near-interface oxygen vacancy in a-Al2O3/a-SiO2 (0.6 Å into the amorphous Al2O3 from interface 1, total charge 0, reaction: the O vacancy + H2 → 2 H on its cations) was studied in HISS + transition-state theory with a kT/h prefactor (remark: one path at one site in one model; not checked against measurements), where its log10 of the zero-point-corrected forward rate per second (at 125 °C) equals 2.6, its log10 of the zero-point-corrected forward rate per second (at 400 °C) equals 7.0, its log10 of the zero-point-corrected reverse rate per second (at 125 °C) equals -11.7 and its log10 of the zero-point-corrected reverse rate per second (at 400 °C) equals -1.4.

a Si DB with three C nearest neighbours near the interface of SiO2/4H-SiC, polar faces (0.8 Å into the 4H-SiC from interface 1, the Si face, (0001), of 4H-SiC against SiO2, total charge +1, reaction: Si-H + H on an anion → bare Si + H2) was studied in HISS + transition-state theory with a kT/h prefactor (remark: one path at one site in one model; the H2 is bound to the site; the same calculation in HSE06 missed its lab check), where its log10 of the zero-point-corrected forward rate per second (at 125 °C) equals 1.9, its log10 of the zero-point-corrected forward rate per second (at 400 °C) equals 6.6, its log10 of the zero-point-corrected reverse rate per second (at 125 °C) equals 8.6 and its log10 of the zero-point-corrected reverse rate per second (at 400 °C) equals 10.6.

an O vacancy near the interface in HfO2/SiO2/Si(001) (2.6 Å into the amorphous SiO2 from interface 1, the upper (001) face of Si against SiO2, total charge 0, reaction: among the atoms of Si-Si + HF, a step that breaks F-H and forms Hf-O, O-Hf, Si-H and Si-F) was studied in HISS + transition-state theory with a kT/h prefactor (remark: one path at one site in one model; a more direct path may be much lower; the reactants have a lower arrangement; not checked against measurements), where its log10 of the zero-point-corrected forward rate per second (at 125 °C) equals 3.8 and its log10 of the zero-point-corrected forward rate per second (at 400 °C) equals 7.8.

a regular O atom near the interface of amorphous Al2O3 on amorphous In3GaZn2O8 (1.4 Å into the amorphous Al2O3 from interface 2, total charge +1, reaction: O-H → H on another O, sought towards the channel's middle) was studied in HISS + transition-state theory with a kT/h prefactor (remark: one path at one site in one model; not checked against measurements), where its log10 of the zero-point-corrected forward rate per second (at 125 °C) equals 4.6, its log10 of the zero-point-corrected forward rate per second (at 400 °C) equals 8.2, its log10 of the zero-point-corrected reverse rate per second (at 125 °C) equals -14.3 and its log10 of the zero-point-corrected reverse rate per second (at 400 °C) equals -2.9.

Within RPBE + transition-state theory with a kT/h prefactor, a Si dangling bond (backed by three Si, a centre of the Pb family) near the interface of SiO2 on fully strained Si0.75Ge0.25(110) (a∥ = a_Si) (0.9 Å into the Si0.75Ge0.25 from interface 1, total charge 0, reaction: Si• + HF → Si-F + H) (remark: one path at one site in one model; the released atom ends up bonded, not free; not checked against measurements) is found to have a log10 of the zero-point-corrected forward rate per second (at 125 °C) of 4.4, a log10 of the zero-point-corrected forward rate per second (at 400 °C) of 8.1, a log10 of the zero-point-corrected reverse rate per second (at 125 °C) of 0.1 and a log10 of the zero-point-corrected reverse rate per second (at 400 °C) of 5.6.

Within r2SCAN + transition-state theory with a kT/h prefactor, near-interface oxygen vacancy in a-HfO2/a-InGaZn4O7 (6.7 Å into the amorphous InGaZn4O7 from interface 1, total charge +1, reaction: H in the O vacancy → the vacancy + H on a nearby anion) (remark: one path at one site in one model; not checked against measurements) is found to have a log10 of the zero-point-corrected forward rate per second (at 125 °C) of 1.3 and a log10 of the zero-point-corrected forward rate per second (at 400 °C) of 6.3.

a regular Al-O bond near the interface of Al2O3 on As-terminated In0.5Ga0.5As(001) (1.0 Å into the amorphous Al2O3 from interface 1, the upper As-terminated (001) face of In0.5Ga0.5As against Al2O3, total charge 0, reaction: Al-O + HF → Al-F + H-O) was studied in r2SCAN + transition-state theory with a kT/h prefactor (remark: one path at one site in one model; the bonds that change differ from those named; not checked against measurements), where its log10 of the zero-point-corrected forward rate per second (at 125 °C) equals -0.1, its log10 of the zero-point-corrected forward rate per second (at 400 °C) equals 5.4, its log10 of the zero-point-corrected reverse rate per second (at 125 °C) equals 3.8 and its log10 of the zero-point-corrected reverse rate per second (at 400 °C) equals 7.7.

missing O atom near the interface of an Al2O3 film on Al0.25Ga0.75N(0001) (0.8 Å into the amorphous Al2O3 from interface 1, the Ga face, (0001), of Al0.25Ga0.75N against Al2O3, total charge +2, reaction: H in the O vacancy + H on a nearby anion → the vacancy + H2) was studied in r2SCAN + transition-state theory with a kT/h prefactor (remark: one path at one site in one model; not checked against measurements), where its log10 of the zero-point-corrected forward rate per second (at 125 °C) equals 0.6 and its log10 of the zero-point-corrected forward rate per second (at 400 °C) equals 5.9.

a regular In-O bond near the interface of amorphous SiO2 on amorphous InGaZnO4 (model 2) (0.4 Å into the amorphous SiO2 from interface 1, total charge 0, reaction: In-O + H2O → In-OH + H-O) was studied in r2SCAN+rVV10 + transition-state theory with a kT/h prefactor (remark: one path at one site in one model; the bonds that change differ from those named; an end point may not be fully relaxed; the start differs between HSE06 and r2SCAN; not checked against measurements), where its log10 of the zero-point-corrected forward rate per second (at 125 °C) equals -5.1 and its log10 of the zero-point-corrected forward rate per second (at 400 °C) equals 2.5.

an O vacancy near the interface of SiO2-on-Si(001) (structure model 2) (1.4 Å into the Si from interface 1, total charge 0, reaction: Si-Si + H2 → Si-H + H-Si) was studied in r2SCAN+rVV10 + transition-state theory with a kT/h prefactor (remark: one path at one site in one model; may include a change elsewhere in the stack; the reactants have a lower arrangement; not checked against measurements), where its log10 of the zero-point-corrected forward rate per second (at 125 °C) equals -13.0 and its log10 of the zero-point-corrected forward rate per second (at 400 °C) equals -2.2.

Within RPBE + transition-state theory with a kT/h prefactor, near-interface V_O, a-Al2O3 on bixbyite In2O3(001) (0.1 Å into the bixbyite In2O3 from interface 2, total charge 0, reaction: the O vacancy + H2 → 2 H on its cations) (remark: one path at one site in one model; may include a change elsewhere in the stack; more than one step, with one saddle converged; not checked against measurements) is found to have a log10 of the zero-point-corrected forward rate per second (at 125 °C) of 6.5, a log10 of the zero-point-corrected forward rate per second (at 400 °C) of 9.4, a log10 of the zero-point-corrected reverse rate per second (at 125 °C) of -3.5 and a log10 of the zero-point-corrected reverse rate per second (at 400 °C) of 3.5.

Within HSE06 + transition-state theory with a kT/h prefactor, a Ga DB (As_2O back-bonded) near Al2O3/GaAs(001) with Ga termination (0.8 Å into the GaAs from interface 1, the upper cation-terminated (001) face of GaAs against Al2O3, total charge 0, reaction: Ga-H → H in one of that atom's back bonds) (remark: one path at one site in one model; not checked against measurements) is found to have a log10 of the zero-point-corrected forward rate per second (at 125 °C) of -10.4, a log10 of the zero-point-corrected forward rate per second (at 400 °C) of -0.6, a log10 of the zero-point-corrected reverse rate per second (at 125 °C) of 8.9 and a log10 of the zero-point-corrected reverse rate per second (at 400 °C) of 10.8.

a dangling bond on a Si atom with two Si-Ge bonds and one Si-O bond near the interface of a HfO2/SiO2 gate stack on Si0.75Ge0.25(001) pseudomorphically strained to Si (0.4 Å into the Si0.75Ge0.25 from interface 4, the lower (001) face of Si0.75Ge0.25 against SiO2, total charge 0, reaction: Si-H + H2O → Si-OH + H2) was studied in HSE06 + transition-state theory with a kT/h prefactor (remark: one path at one site in one model; the molecule starts bonded to another atom; more than one step, with one saddle converged; not checked against measurements), where its log10 of the zero-point-corrected forward rate per second (at 125 °C) equals -16.0 and its log10 of the zero-point-corrected forward rate per second (at 400 °C) equals -3.9.

an O vacancy near the interface in Hf0.5Zr0.5O2/SiO2/Si(001) (1.1 Å into the amorphous Hf0.5Zr0.5O2 from interface 2, the first interface of SiO2 with Hf0.5Zr0.5O2, total charge +1, reaction: H in the O vacancy → the vacancy + H on a nearby anion) was studied in HISS + transition-state theory with a kT/h prefactor (remark: one path at one site in one model; not checked against measurements), where its log10 of the zero-point-corrected forward rate per second (at 125 °C) equals -28.7, its log10 of the zero-point-corrected forward rate per second (at 400 °C) equals -11.5, its log10 of the zero-point-corrected reverse rate per second (at 125 °C) equals 6.4 and its log10 of the zero-point-corrected reverse rate per second (at 400 °C) equals 9.3.

Within HSE06 + transition-state theory with a kT/h prefactor, a regular O atom near the interface of amorphous Al2O3 on amorphous InGa3Zn2O8 (3.0 Å into the amorphous Al2O3 from interface 1, total charge +1, reaction: O-H → H on another O, sought towards the channel's middle) (remark: one path at one site in one model; not checked against measurements) is found to have a log10 of the zero-point-corrected forward rate per second (at 125 °C) of 6.4, a log10 of the zero-point-corrected forward rate per second (at 400 °C) of 9.3, a log10 of the zero-point-corrected reverse rate per second (at 125 °C) of 10.5 and a log10 of the zero-point-corrected reverse rate per second (at 400 °C) of 11.7.

Within HISS + transition-state theory with a kT/h prefactor, near-interface oxygen vacancy in a-Hf0.5Zr0.5O2/a-SiO2 (0.3 Å into the amorphous Hf0.5Zr0.5O2 from interface 1, total charge +1, reaction: H in the O vacancy → the vacancy + H on a nearby anion) (remark: one path at one site in one model; an end point may not be fully relaxed; not checked against measurements) is found to have a log10 of the zero-point-corrected forward rate per second (at 125 °C) of -15.8 and a log10 of the zero-point-corrected forward rate per second (at 400 °C) of -3.8.

Within r2SCAN+rVV10 + transition-state theory with a kT/h prefactor, regular In–O bond near the interface between amorphous InGaZnO4 and amorphous Al2O3 on top of it (2.0 Å into the amorphous InGaZnO4 from interface 1, total charge 0, reaction: In-O + H2O → In-OH + H-O) (remark: one path at one site in one model; the bonds that change differ from those named; not checked against measurements) is found to have a log10 of the zero-point-corrected forward rate per second (at 125 °C) of 9.7, a log10 of the zero-point-corrected forward rate per second (at 400 °C) of 11.2, a log10 of the zero-point-corrected reverse rate per second (at 125 °C) of 7.8 and a log10 of the zero-point-corrected reverse rate per second (at 400 °C) of 10.1.

Within HISS + transition-state theory with a kT/h prefactor, V_N near the Si3N4/GaN interface on the polar faces of GaN (3.9 Å into the GaN from interface 1, the Ga face, (0001), of GaN against Si3N4, total charge +2, reaction: H in the N vacancy → the vacancy + H on a nearby anion) (remark: one path at one site in one model; a higher saddle may be missing; not checked against measurements) is found to have a log10 of the zero-point-corrected forward rate per second (at 125 °C) of -19.3 and a log10 of the zero-point-corrected forward rate per second (at 400 °C) of -5.9.

three-coordinated Si defect (2 × N, 1 × O neighbors) near the interface of Si(001) with Si2N2O (3.4 Å into the amorphous Si2N2O from interface 2, total charge 0, reaction: Si• + H2 → Si-H + H) was studied in r2SCAN+rVV10 + transition-state theory with a kT/h prefactor (remark: one path at one site in one model; the released atom ends up bonded, not free; not checked against measurements), where its log10 of the zero-point-corrected forward rate per second (at 125 °C) equals 4.5 and its log10 of the zero-point-corrected forward rate per second (at 400 °C) equals 8.2.

near-interface oxygen vacancy in a-HfO2/a-InGaZnO4 (0.7 Å into the amorphous HfO2 from interface 2, total charge +1, reaction: H in the O vacancy → the vacancy + H on a nearby anion) was studied in HSE06 + transition-state theory with a kT/h prefactor (remark: one path at one site in one model; not checked against measurements), where its log10 of the zero-point-corrected forward rate per second (at 125 °C) equals -10.8, its log10 of the zero-point-corrected forward rate per second (at 400 °C) equals -0.9, its log10 of the zero-point-corrected reverse rate per second (at 125 °C) equals 8.5 and its log10 of the zero-point-corrected reverse rate per second (at 400 °C) equals 10.5.

an N dangling bond (backed by two Si) near the interface of Si3N4 on the polar faces of Al0.25Ga0.75N (2.7 Å into the amorphous Si3N4 from interface 1, the metal face, (0001), of Al0.25Ga0.75N against Si3N4, total charge 0, reaction: N-H → bare N + H on a nearby anion) was studied in r2SCAN + transition-state theory with a kT/h prefactor (remark: one path at one site in one model; not checked against measurements), where its log10 of the zero-point-corrected forward rate per second (at 125 °C) equals 2.3 and its log10 of the zero-point-corrected forward rate per second (at 400 °C) equals 6.9.

Within r2SCAN + transition-state theory with a kT/h prefactor, an N vacancy near the interface of Al2O3 on GaN(0001) (6.2 Å into the GaN from interface 2, the N face, (000-1), of GaN against Al2O3, total charge +2, reaction: H in the N vacancy → the vacancy + H on a nearby anion) (remark: one path at one site in one model; not checked against measurements) is found to have a log10 of the zero-point-corrected forward rate per second (at 125 °C) of -15.5 and a log10 of the zero-point-corrected forward rate per second (at 400 °C) of -3.7.

near-interface oxygen vacancy in a-HfO2/a-SiO2 (1.2 Å into the amorphous HfO2 from interface 1, total charge +1, reaction: H in the O vacancy → the vacancy + H on a nearby anion) was studied in HISS + transition-state theory with a kT/h prefactor (remark: one path at one site in one model; not checked against measurements), where its log10 of the zero-point-corrected forward rate per second (at 125 °C) equals -27.8 and its log10 of the zero-point-corrected forward rate per second (at 400 °C) equals -10.9.

a threefold-coordinated Ge atom with one dangling bond and three Ge neighbours, near the interface between GeO2 and Ge(001) (0.9 Å into the Ge from interface 1, total charge 0, reaction: Ge-H + HF → Ge-F + H2) was studied in HSE06 + transition-state theory with a kT/h prefactor (remark: one path at one site in one model; may include a change elsewhere in the stack; not checked against measurements), where its log10 of the zero-point-corrected forward rate per second (at 125 °C) equals -7.9, its log10 of the zero-point-corrected forward rate per second (at 400 °C) equals 0.9, its log10 of the zero-point-corrected reverse rate per second (at 125 °C) equals -5.5 and its log10 of the zero-point-corrected reverse rate per second (at 400 °C) equals 2.2.